NbSe2, sheet, two layers, turned 180°, Se over a hollow; PBE+D3(BJ); WF: 5.56 eV